Relaxed structures from a DFT study of interstitial C near the interface of Al2O3 on 4H-SiC(0001)

They can include metastable forms and reference structures, such as a clean host or a free molecule. Learned potentials proposed many of the starting structures, and made any amorphous part.

A periodic cell (Al50C76H4O81Si75, charge -1, net moment 1 μB), relaxed in r2SCAN:
286
Lattice="11.0974 0 0 -0.4268 11.0892 0 0.2194 0.2714 24.2736" pbc="T T T"
C 8.158 0.785 0.115
C 10.31 3.065 0.206
C 7.298 3.736 0.201
C 4.264 4.428 0.167
C 6.466 6.646 0.215
C 0.416 8.196 0.202
C 5.566 9.617 0.177
C 0.035 0.078 0.289
C 5.156 1.505 0.309
C 3.409 7.504 0.275
C 8.656 8.902 0.254
C 2.567 10.466 0.279
C 2.197 2.324 0.369
C 1.273 5.221 0.359
C 9.44 5.969 0.417
Si 6.467 0.254 0.798
Si 8.589 2.509 0.78
Si 5.591 3.26 0.832
Si 4.721 6.18 0.757
Si 6.872 8.39 0.785
Si 0.441 1.828 0.875
Si 7.712 5.439 0.892
Si 1.682 7.004 0.856
Si 3.903 9.198 0.897
Si 0.853 9.885 0.878
Si 8.979 10.671 0.852
Si 3.473 1.061 0.977
Si 2.62 4.044 0.99
Si 10.686 4.727 1.034
Si 9.893 7.689 0.981
C 6.452 0.289 2.721
C 8.584 2.514 2.717
C 5.586 3.261 2.741
C 4.719 6.219 2.699
C 6.888 8.432 2.708
C 3.456 1.05 2.821
C 0.475 1.795 2.771
C 2.601 4.017 2.837
C 7.714 5.465 2.78
C 1.732 6.959 2.766
C 9.863 7.699 2.836
C 3.873 9.198 2.772
C 0.896 9.917 2.772
C 9.004 10.66 2.752
C 10.701 4.733 2.868
Si 1.74 0.551 3.415
Si 9.852 1.296 3.39
Si 6.876 2.021 3.361
Si 3.896 2.782 3.428
Si 8.98 4.229 3.423
Si 6.001 4.989 3.381
Si 3.03 5.752 3.407
Si 8.141 7.198 3.402
Si 5.169 7.941 3.355
Si 2.169 8.684 3.406
Si 10.281 9.434 3.416
Si 7.299 10.156 3.377
Si 4.329 10.904 3.412
Si 0.892 3.504 3.453
Si 0.042 6.47 3.453
C 1.746 0.552 5.304
C 9.856 1.299 5.291
C 6.868 2.027 5.272
C 3.886 2.772 5.309
C 0.895 3.505 5.327
C 8.991 4.244 5.308
C 6.004 4.992 5.28
C 3.031 5.738 5.298
C 0.041 6.469 5.329
C 8.141 7.21 5.293
C 5.164 7.946 5.267
C 2.175 8.684 5.3
C 10.285 9.436 5.303
C 7.297 10.161 5.28
C 4.317 10.904 5.3
Si 6.45 0.304 5.924
Si 3.458 1.044 5.928
Si 0.466 1.78 5.941
Si 8.567 2.523 5.926
Si 5.596 3.265 5.918
Si 2.606 4.008 5.932
Si 10.704 4.739 5.941
Si 7.712 5.486 5.919
Si 4.738 6.227 5.92
Si 1.752 6.96 5.938
Si 9.849 7.709 5.928
Si 6.865 8.442 5.924
Si 3.887 9.176 5.923
Si 0.896 9.916 5.934
Si 9.001 10.664 5.924
C 6.448 0.304 7.815
C 3.46 1.043 7.81
C 0.472 1.779 7.824
C 8.563 2.533 7.81
C 5.594 3.27 7.803
C 2.604 4.003 7.811
C 10.705 4.741 7.819
C 7.72 5.496 7.795
C 4.739 6.229 7.807
C 1.752 6.95 7.815
C 9.848 7.714 7.802
C 6.863 8.447 7.814
C 3.884 9.179 7.816
C 0.901 9.907 7.817
C 9.003 10.669 7.808
Si 5.171 1.54 8.443
Si 2.188 2.277 8.45
Si 10.274 3.011 8.447
Si 7.293 3.789 8.449
Si 4.311 4.502 8.436
Si 9.424 5.99 8.442
Si 0.464 8.173 8.44
Si 8.151 0.81 8.456
Si 1.318 5.225 8.453
Si 6.449 6.72 8.459
Si 3.456 7.453 8.451
Si 8.569 8.949 8.456
Si 5.587 9.671 8.477
Si 2.605 10.412 8.458
Si 10.717 11.135 8.454
C 8.161 0.829 10.347
C 5.174 1.548 10.322
C 2.203 2.279 10.349
C 10.268 3.004 10.326
C 7.283 3.823 10.343
C 4.299 4.502 10.324
C 1.316 5.203 10.35
C 9.436 6.006 10.309
C 6.451 6.724 10.344
C 3.445 7.444 10.344
C 0.474 8.146 10.319
C 8.569 8.968 10.339
C 10.735 11.116 10.344
C 5.574 9.668 10.39
C 2.606 10.415 10.361
Si 0.479 1.772 10.915
Si 8.539 2.573 10.928
Si 5.583 3.284 10.918
Si 4.75 6.225 10.944
Si 9.848 7.724 10.947
Si 0.908 9.853 10.945
Si 6.471 0.318 10.996
Si 3.482 1.054 10.979
Si 2.605 4.002 10.954
Si 10.681 4.742 10.95
Si 7.763 5.554 11.036
Si 1.744 6.907 10.958
Si 6.869 8.44 11.018
Si 3.86 9.156 10.979
Si 9.008 10.691 10.979
H 0.556 1.749 12.377
H 4.714 6.196 12.434
O 10.575 4.708 12.532
O 8.353 2.744 12.559
O 5.489 3.248 12.577
O 2.698 4.01 12.634
O 1.843 6.821 12.623
O 9.764 7.877 12.596
O 6.919 8.304 12.616
O 3.66 9.167 12.638
O 0.908 9.543 12.562
O 9.09 10.783 12.612
O 3.572 1.107 12.659
O 7.965 5.724 12.666
C 6.288 0.223 12.825
Al 9.344 4.052 13.629
Al 8.145 7.446 13.557
Al 4.143 10.715 13.551
Al 6.747 2.636 13.735
Al 3.788 2.851 13.677
Al 1.999 8.431 13.67
Al 10.298 9.375 13.684
O 7.118 0.826 13.791
Al 2.539 5.471 13.917
Al 9.758 0.917 14.014
O 10.399 2.598 14.059
O -0.274 11.078 14.225
O 8.785 8.906 14.604
O 5.076 2.146 14.696
O 7.737 3.771 14.683
O 3.874 4.461 14.729
O 2.877 7.118 14.736
O 2.712 10.172 14.652
O 2.168 1.901 14.802
O 0.478 8.59 14.771
Al 1.279 11.248 14.92
Al 0.723 2.922 15.021
O 1.243 4.647 14.954
O 9.759 5.209 15.037
O 7.632 6.858 15.235
O 5.07 10.63 15.323
O 8.918 0.748 15.492
Al 7.314 0.183 15.673
Al 7.966 5.186 15.743
Al 0.109 5.544 15.996
Al 4.857 1.308 16.219
Al 8.144 8.434 16.205
Al 3.825 9.667 16.199
Al 4.449 4.384 16.394
Al 2.847 7.18 16.496
O 11.03 2.469 16.6
Al 0.377 8.616 16.582
O 0.611 10.763 16.577
O 0.992 6.901 16.696
O 6.502 1.438 16.843
O 6.24 4.452 16.77
O 4.518 8.03 16.848
O 2.298 8.917 16.887
O 7.227 9.923 16.873
O 4.119 2.76 17.122
O 9.705 8.496 17.147
O 3.401 11.203 17.11
O 8.929 5.12 17.313
O 3.271 5.548 17.265
Al 0.16 0.981 17.512
Al 6.864 2.991 17.66
Al 10.052 3.599 17.745
O 0.348 4.734 17.652
O 7.292 7.429 17.723
Al 1.85 10.48 17.911
O 8.536 2.699 18.124
Al 5.642 7.795 18.202
O 1.772 1.144 18.409
Al 1.896 5.182 18.397
Al 8.654 6.51 18.365
Al 3.288 2.085 18.506
O 9.635 11.221 18.533
O 0.561 9.127 18.619
Al 7.081 10.325 18.627
O 5.509 9.487 18.913
Al 9.87 9.136 18.956
O 10.645 2.597 19.199
O 2.41 3.559 19.166
O 6.167 3.475 19.347
Al 9.132 1.477 19.381
O 9.817 7.287 19.43
O 2.656 10.037 19.398
O 7.353 0.825 19.533
O 4.593 1.192 19.489
O 5.359 6.472 19.516
O 8.152 9.33 19.593
O 1.687 6.447 19.678
Al 4.283 10.481 19.688
O 8.145 5.522 19.763
Al 1.758 8.429 19.83
Al 6.48 5.127 19.923
Al 1.047 2.803 20.047
Al 5.928 2.054 20.422
O 3.366 8.141 20.599
Al 9.429 6.3 20.915
O 10.184 9.72 20.942
O 1.516 1.361 21.049
Al 4.416 6.899 21.041
O 9.606 1.179 21.19
O 0.696 4.15 21.156
Al 1.5 5.799 21.406
Al 8.496 9.196 21.382
Al 11.144 0.277 21.48
O 1.345 9.081 21.523
O 4.496 10.335 21.452
O 4.429 2.565 21.606
O 3.419 5.476 21.594
O 11.015 6.836 21.733
O 8.269 7.405 21.703
O 7.201 2.343 21.784
O 6.449 5.152 21.771
O 5.712 7.884 21.855
O 9.255 4.685 22.006
Al 3.006 9.336 22.034
O 7.257 10.367 21.967
Al 2.993 1.446 22.108
Al 8.253 0.949 22.369
Al 7.657 3.96 22.503
Al -0.027 8.52 22.524
Al 5.741 9.603 22.484
Al 3.935 4.066 22.602
Al 6.873 6.789 22.557
Al 10.852 4.171 22.7
O 2.73 10.965 23.032
O 0.349 0.345 23.139
O 3.501 8.049 23.123
O 9.349 9.142 23.111
O 2.6 2.815 23.17
O 1.223 5.24 23.202
H 5.351 1.768 23.488
H 9.714 6.284 23.604

A periodic cell (Al50C76H4O81Si75), relaxed in r2SCAN:
286
Lattice="11.0974 0 0 -0.4268 11.0892 0 0.2194 0.2714 24.2736" pbc="T T T"
C 8.169 0.777 0.125
C 10.322 3.055 0.209
C 7.311 3.73 0.207
C 4.276 4.42 0.17
C 6.477 6.639 0.224
C 0.43 8.183 0.212
C 5.577 9.61 0.181
C 0.047 0.066 0.299
C 5.17 1.498 0.31
C 3.423 7.494 0.27
C 8.669 8.892 0.263
C 2.579 10.457 0.28
C 2.207 2.316 0.374
C 1.286 5.211 0.36
C 9.454 5.96 0.417
Si 6.478 0.247 0.801
Si 8.602 2.503 0.783
Si 5.604 3.253 0.833
Si 4.734 6.171 0.76
Si 6.884 8.383 0.788
Si 0.454 1.819 0.877
Si 7.726 5.433 0.893
Si 1.699 6.993 0.856
Si 3.916 9.189 0.895
Si 0.867 9.876 0.881
Si 8.992 10.663 0.855
Si 3.487 1.054 0.975
Si 2.633 4.036 0.994
Si 10.701 4.719 1.034
Si 9.907 7.677 0.987
C 6.47 0.284 2.72
C 8.603 2.51 2.716
C 5.605 3.257 2.741
C 4.737 6.213 2.7
C 6.907 8.426 2.708
C 3.476 1.045 2.819
C 0.495 1.79 2.771
C 2.621 4.013 2.84
C 7.734 5.461 2.779
C 1.754 6.952 2.765
C 9.883 7.691 2.838
C 3.891 9.191 2.77
C 0.918 9.91 2.771
C 9.024 10.653 2.752
C 10.723 4.728 2.867
Si 1.76 0.545 3.409
Si 9.874 1.292 3.382
Si 6.896 2.018 3.353
Si 3.917 2.777 3.425
Si 0.914 3.499 3.449
Si 9.002 4.227 3.416
Si 6.022 4.986 3.377
Si 3.05 5.747 3.408
Si 0.066 6.464 3.45
Si 8.162 7.193 3.4
Si 5.188 7.936 3.351
Si 2.191 8.677 3.403
Si 10.305 9.426 3.407
Si 7.318 10.15 3.369
Si 4.347 10.898 3.404
C 1.772 0.548 5.298
C 9.884 1.297 5.28
C 6.895 2.026 5.263
C 3.914 2.771 5.308
C 0.923 3.504 5.325
C 9.021 4.248 5.298
C 6.032 4.993 5.277
C 3.056 5.736 5.302
C 0.071 6.467 5.326
C 8.169 7.207 5.292
C 5.188 7.944 5.263
C 2.202 8.68 5.298
C 10.316 9.429 5.29
C 7.322 10.157 5.269
C 4.338 10.9 5.292
Si 6.473 0.3 5.9
Si 3.482 1.042 5.917
Si 0.495 1.778 5.927
Si 8.598 2.528 5.898
Si 5.627 3.268 5.905
Si 2.633 4.006 5.929
Si 10.734 4.74 5.933
Si 7.742 5.484 5.912
Si 4.763 6.227 5.915
Si 1.778 6.959 5.939
Si 9.88 7.705 5.919
Si 6.89 8.439 5.91
Si 3.911 9.173 5.915
Si 0.924 9.911 5.924
Si 9.034 10.655 5.894
C 6.476 0.304 7.791
C 3.487 1.044 7.803
C 0.508 1.78 7.811
C 8.606 2.543 7.775
C 5.635 3.279 7.794
C 2.638 4.004 7.814
C 10.742 4.746 7.813
C 7.757 5.495 7.795
C 4.769 6.232 7.805
C 1.781 6.955 7.824
C 9.886 7.712 7.798
C 6.891 8.443 7.801
C 3.909 9.178 7.813
C 0.933 9.906 7.81
C 9.044 10.656 7.769
Si 8.204 0.812 8.364
Si 5.198 1.555 8.401
Si 2.22 2.28 8.446
Si 10.316 3.015 8.42
Si 7.341 3.785 8.438
Si 4.347 4.506 8.428
Si 9.462 5.994 8.438
Si 6.481 6.714 8.447
Si 0.495 8.181 8.449
Si 8.599 8.941 8.427
Si -0.346 11.137 8.426
Si 1.354 5.228 8.451
Si 3.486 7.454 8.454
Si 5.612 9.661 8.451
Si 2.632 10.414 8.45
C 8.236 0.833 10.218
C 5.204 1.58 10.285
C 10.32 3.011 10.296
C 4.347 4.507 10.319
C 9.48 6.013 10.31
C 6.487 6.714 10.332
C 0.501 8.168 10.346
C 8.593 8.957 10.308
C 10.76 11.127 10.314
C 2.239 2.282 10.364
C 7.355 3.808 10.356
C 1.358 5.209 10.354
C 3.474 7.45 10.356
C 5.599 9.672 10.379
C 2.625 10.425 10.359
Si 6.545 0.351 10.763
Si 0.507 1.775 10.903
Si 8.615 2.537 10.881
Si 5.647 3.307 10.909
Si 10.722 4.743 10.94
Si 4.787 6.231 10.944
Si 9.031 10.678 10.886
Si 3.523 1.054 10.961
Si 2.653 4.011 10.952
Si 7.81 5.552 11.027
Si 1.765 6.917 10.966
Si 9.871 7.734 10.96
Si 6.896 8.432 10.995
Si 3.865 9.164 10.99
Si 0.915 9.885 10.963
H 0.521 1.732 12.378
H 4.755 6.203 12.433
O 8.542 2.498 12.544
O 10.618 4.684 12.524
O 9.027 10.781 12.523
C 6.511 0.68 12.593
O 3.667 1.087 12.641
O 5.607 3.316 12.573
O 2.796 4.038 12.64
O 1.796 6.838 12.635
O 9.744 7.91 12.615
O 6.925 8.268 12.588
O 3.531 9.17 12.643
O 0.84 9.681 12.609
O 8.024 5.702 12.659
O 5.551 10.724 13.091
Al 4.113 3.074 13.594
Al 9.374 4.114 13.643
Al 8.115 7.416 13.564
Al 3.868 10.714 13.582
Al 6.916 2.364 13.741
Al 1.926 8.438 13.684
Al 10.127 9.448 13.693
Al 9.565 1.087 13.763
Al 2.503 5.452 13.948
O 10.353 2.643 14.147
O 10.431 11.118 14.416
O 7.748 3.778 14.577
O 8.672 8.907 14.62
O 8.012 1.039 14.695
O 5.144 2.088 14.677
O 3.933 4.507 14.742
O 2.622 10.132 14.73
O 2.795 7.11 14.756
O 0.419 8.781 14.805
O 1.975 1.644 14.965
O 1.254 4.559 14.995
O 9.755 5.26 15.029
Al 0.996 11.05 14.977
Al 0.695 2.813 15.106
O 7.594 6.825 15.237
O 4.993 10.678 15.488
Al 7.937 5.144 15.714
Al 6.681 11.257 15.883
Al 0.102 5.497 16.005
Al 4.749 1.328 16.23
Al 8.105 8.394 16.227
Al 3.737 9.687 16.291
Al 4.431 4.409 16.433
Al 2.786 7.182 16.518
O 0.922 6.908 16.646
Al 0.307 8.618 16.634
O 10.882 2.412 16.653
O 0.468 10.68 16.694
O 6.224 4.431 16.772
O 4.462 8.04 16.878
O 7.352 10.023 16.928
O 6.389 1.446 16.969
O 2.235 8.904 16.951
O 4.04 2.779 17.102
O 9.651 8.447 17.183
O 3.287 11.242 17.18
O 8.894 5.097 17.303
O 3.23 5.552 17.276
Al 11.208 0.979 17.613
Al 6.812 3.007 17.726
O 0.336 4.703 17.66
O 7.246 7.45 17.715
Al 10.004 3.598 17.787
Al 1.766 10.461 17.981
O 8.484 2.689 18.16
Al 5.594 7.793 18.233
Al 1.884 5.136 18.431
Al 8.615 6.498 18.356
O 1.699 1.132 18.471
Al 3.254 2.033 18.493
O 9.528 11.233 18.561
O 0.522 9.084 18.68
Al 7.108 10.328 18.716
O 5.501 9.514 18.883
Al 9.844 9.065 19.022
O 10.607 2.601 19.241
O 2.396 3.522 19.172
Al 9.09 1.496 19.445
O 6.116 3.478 19.382
O 9.8 7.234 19.434
O 2.624 10.033 19.439
O 4.564 1.191 19.502
O 5.337 6.472 19.534
O 7.329 0.82 19.601
O 8.127 9.265 19.643
O 1.681 6.424 19.685
Al 4.263 10.483 19.692
O 8.109 5.51 19.755
Al 1.747 8.396 19.86
Al 6.448 5.127 19.956
Al 1.034 2.776 20.064
Al 5.891 2.048 20.461
O 3.37 8.133 20.594
Al 9.418 6.265 20.923
O 10.171 9.709 20.939
O 1.502 1.345 21.071
Al 4.407 6.899 21.081
O 9.601 1.175 21.226
O 0.699 4.134 21.163
Al 1.498 5.779 21.419
Al 8.498 9.171 21.431
O 4.504 10.323 21.449
Al 11.133 0.259 21.502
O 1.341 9.049 21.546
O 4.424 2.551 21.625
O 3.416 5.465 21.604
O 11.011 6.815 21.734
O 8.28 7.376 21.728
O 7.191 2.339 21.801
O 6.441 5.144 21.793
O 5.727 7.879 21.858
O 9.254 4.662 21.998
Al 3.006 9.332 22.035
O 7.264 10.353 21.99
Al 2.98 1.438 22.121
Al 8.242 0.941 22.392
Al 7.656 3.95 22.514
Al 5.742 9.594 22.492
Al 3.934 4.057 22.615
Al 6.875 6.778 22.574
Al -0.016 8.482 22.55
Al 10.853 4.156 22.705
O 2.739 10.954 23.031
O 3.52 8.036 23.113
O 9.366 9.125 23.122
O 0.368 0.323 23.151
O 2.596 2.813 23.175
O 1.226 5.231 23.206
H 5.364 1.762 23.489
H 9.726 6.275 23.603

A periodic cell (Al50C76H4O81Si75), relaxed in r2SCAN:
286
Lattice="11.0974 0 0 -0.4268 11.0892 0 0.2194 0.2714 24.2736" pbc="T T T"
C 8.159 0.798 0.121
C 10.309 3.076 0.208
C 7.299 3.753 0.216
C 4.265 4.441 0.176
C 6.467 6.662 0.22
C 0.417 8.206 0.212
C 8.66 8.916 0.235
C 5.563 9.633 0.179
C 0.039 0.085 0.296
C 5.157 1.519 0.319
C 3.404 7.516 0.285
C 2.571 10.477 0.29
C 2.199 2.334 0.37
C 1.272 5.233 0.364
C 9.438 5.982 0.425
Si 6.467 0.268 0.798
Si 8.587 2.521 0.783
Si 5.591 3.274 0.837
Si 4.719 6.192 0.757
Si 6.873 8.406 0.779
Si 8.978 10.681 0.845
Si 0.441 1.838 0.873
Si 7.709 5.454 0.899
Si 1.679 7.013 0.864
Si 3.902 9.208 0.901
Si 0.854 9.895 0.884
Si 3.473 1.073 0.983
Si 2.619 4.054 0.992
Si 10.683 4.737 1.036
Si 9.889 7.703 0.978
C 6.445 0.299 2.725
C 8.577 2.523 2.725
C 5.58 3.271 2.75
C 4.712 6.226 2.705
C 6.882 8.441 2.709
C 3.45 1.06 2.829
C 0.468 1.803 2.775
C 2.594 4.024 2.843
C 7.708 5.474 2.789
C 1.723 6.964 2.775
C 9.853 7.708 2.838
C 3.867 9.205 2.779
C 0.891 9.924 2.779
C 8.998 10.667 2.752
C 10.693 4.739 2.874
Si 1.732 0.558 3.414
Si 9.845 1.303 3.388
Si 6.869 2.03 3.361
Si 3.89 2.791 3.431
Si 8.972 4.236 3.426
Si 5.994 4.997 3.382
Si 3.021 5.758 3.409
Si 8.133 7.207 3.401
Si 5.161 7.948 3.351
Si 2.161 8.689 3.406
Si 10.273 9.441 3.411
Si 7.291 10.164 3.37
Si 4.32 10.912 3.409
Si 0.886 3.511 3.454
Si 0.031 6.477 3.452
C 1.733 0.557 5.307
C 9.844 1.303 5.297
C 6.856 2.033 5.277
C 3.877 2.781 5.319
C 0.885 3.511 5.335
C 8.978 4.248 5.319
C 5.993 4.997 5.286
C 3.015 5.741 5.307
C 0.024 6.472 5.332
C 8.127 7.213 5.301
C 5.149 7.949 5.269
C 2.159 8.685 5.302
C 10.269 9.44 5.303
C 7.282 10.165 5.278
C 4.3 10.909 5.301
Si 6.432 0.308 5.91
Si 3.443 1.052 5.924
Si 0.456 1.785 5.937
Si 8.553 2.526 5.926
Si 5.587 3.272 5.922
Si 2.594 4.012 5.941
Si 10.691 4.743 5.943
Si 7.698 5.488 5.922
Si 4.722 6.228 5.915
Si 1.731 6.962 5.936
Si 9.835 7.713 5.923
Si 6.848 8.447 5.909
Si 3.868 9.18 5.912
Si 0.88 9.918 5.924
Si 8.985 10.666 5.914
C 6.419 0.306 7.804
C 3.441 1.051 7.809
C 0.459 1.782 7.826
C 8.546 2.529 7.821
C 5.588 3.276 7.818
C 2.591 4.004 7.833
C 10.687 4.741 7.83
C 7.701 5.497 7.814
C 4.718 6.225 7.808
C 1.721 6.947 7.82
C 9.831 7.715 7.808
C 6.836 8.451 7.81
C 3.852 9.178 7.812
C 0.878 9.907 7.81
C 8.978 10.665 7.807
Si 8.118 0.801 8.439
Si 5.149 1.549 8.433
Si 10.259 3.006 8.441
Si 9.408 5.993 8.442
Si 6.418 6.723 8.438
Si 3.424 7.442 8.432
Si 0.445 8.18 8.446
Si 8.546 8.941 8.433
Si 5.549 9.678 8.441
Si 2.573 10.425 8.443
Si 10.697 11.138 8.431
Si 2.173 2.276 8.464
Si 7.287 3.785 8.472
Si 4.3 4.498 8.451
Si 1.301 5.221 8.468
C 8.102 0.796 10.335
C 5.153 1.561 10.309
C 10.251 2.989 10.322
C 9.415 6.012 10.315
C 6.408 6.738 10.344
C 3.4 7.42 10.314
C 0.444 8.161 10.342
C 8.524 8.945 10.341
C 2.561 10.432 10.342
C 10.696 11.118 10.313
C 2.189 2.268 10.385
C 7.301 3.819 10.403
C 4.304 4.49 10.352
C 1.293 5.19 10.379
C 5.51 9.677 10.374
Si 0.456 1.761 10.906
Si 8.543 2.519 10.93
Si 10.646 4.729 10.942
Si 4.703 6.224 10.942
Si 6.8 8.462 10.882
Si 3.768 9.134 10.911
Si 8.979 10.676 10.918
Si 6.391 0.329 10.959
Si 3.483 1.047 11.011
Si 5.601 3.273 10.962
Si 2.604 3.991 10.988
Si 7.736 5.588 11.03
Si 1.707 6.903 10.977
Si 9.83 7.719 10.96
Si 0.866 9.881 10.954
H 0.472 1.697 12.377
H 4.692 6.244 12.435
O 10.467 4.708 12.52
O 3.515 9.13 12.538
O 6.255 0.357 12.611
O 8.484 2.429 12.588
O 5.617 3.173 12.615
O 7.829 5.944 12.626
O 1.792 6.842 12.632
O 9.731 7.91 12.623
O 0.819 9.664 12.594
O 9.08 10.724 12.552
O 3.705 1.065 12.677
O 2.78 3.987 12.659
O 6.86 8.543 12.673
C 6.15 9.391 13.46
Al 4.354 10.527 13.46
Al 8.238 7.417 13.611
Al 4.059 2.831 13.659
Al 2.007 8.442 13.679
Al 10.261 9.456 13.689
Al 9.635 1.045 13.754
Al 6.948 2.336 13.842
Al 9.453 4.029 13.754
Al 2.595 5.393 13.961
O 10.43 2.595 14.14
O 10.582 11.133 14.378
O 8.028 0.931 14.585
O 7.824 3.779 14.582
O 8.696 8.981 14.621
O 2.74 10.069 14.615
O 5.33 2.092 14.749
O 3.973 4.394 14.737
O 2.9 7.063 14.72
O 2.138 1.742 14.827
O 0.466 8.688 14.781
Al 1.197 11.121 14.891
O 1.295 4.566 14.977
Al 6.935 10.442 15.04
Al 0.793 2.825 15.083
O 9.818 5.232 15.057
O 7.711 6.822 15.239
O 5.074 10.688 15.274
Al 7.977 5.114 15.78
Al 0.175 5.499 16.022
Al 3.817 9.664 16.152
Al 5.066 1.218 16.282
Al 8.194 8.33 16.273
Al 4.534 4.336 16.411
Al 2.898 7.16 16.487
O 11.006 2.423 16.623
Al 0.42 8.612 16.62
O 0.636 10.735 16.607
O 1.029 6.888 16.655
O 7.314 9.884 16.713
O 6.351 4.389 16.761
O 4.575 8.039 16.795
O 2.329 8.883 16.89
O 4.184 2.725 17.098
O 9.748 8.465 17.131
O 3.47 11.158 17.108
O 6.508 1.319 17.248
O 9.002 5.116 17.323
O 3.336 5.527 17.256
Al 0.258 0.998 17.593
O 0.427 4.698 17.661
O 7.322 7.397 17.709
Al 6.894 2.942 17.784
Al 10.112 3.592 17.792
Al 1.919 10.471 17.895
O 8.595 2.731 18.198
Al 5.683 7.854 18.195
O 1.863 1.13 18.411
Al 1.971 5.16 18.416
Al 8.687 6.49 18.385
Al 7.042 10.542 18.442
Al 3.365 2.088 18.503
O 9.634 11.249 18.486
O 0.566 9.125 18.613
O 5.532 9.578 18.807
Al 9.854 9.189 18.94
O 10.743 2.554 19.203
O 2.477 3.55 19.184
Al 9.18 1.491 19.438
O 6.168 3.519 19.4
O 9.798 7.337 19.442
O 2.69 10.005 19.387
O 4.61 1.21 19.532
O 5.387 6.53 19.521
O 8.101 9.441 19.473
O 7.403 0.892 19.649
O 1.7 6.434 19.666
Al 4.305 10.506 19.667
O 8.17 5.521 19.775
Al 1.742 8.445 19.841
Al 6.495 5.17 19.952
Al 1.116 2.811 20.086
Al 5.973 2.067 20.455
O 3.315 8.117 20.649
Al 9.438 6.342 20.93
O 10.147 9.76 20.879
O 1.562 1.355 21.062
Al 4.419 6.915 21.053
O 9.661 1.211 21.225
O 0.716 4.162 21.161
Al 8.457 9.244 21.282
Al 1.521 5.814 21.407
O 4.492 10.325 21.433
Al 11.185 0.268 21.49
O 1.314 9.166 21.525
O 4.466 2.574 21.639
O 3.437 5.477 21.595
O -0.06 6.87 21.724
O 8.248 7.456 21.662
O 7.23 2.385 21.824
O 6.465 5.195 21.79
O 5.698 7.912 21.871
O 9.27 4.73 22.023
Al 2.995 9.347 22.041
O 7.258 10.393 21.967
Al 3.039 1.45 22.118
Al 8.272 0.972 22.368
Al 7.671 3.998 22.522
Al -0.029 8.538 22.54
Al 5.743 9.634 22.483
Al 3.951 4.073 22.612
Al 6.88 6.832 22.562
Al 10.863 4.183 22.702
O 2.762 10.973 23.048
O 0.378 0.327 23.15
O 3.472 8.054 23.138
O 9.353 9.154 23.089
O 2.61 2.821 23.172
O 1.224 5.257 23.206
H 5.354 1.787 23.498
H 9.71 6.291 23.61
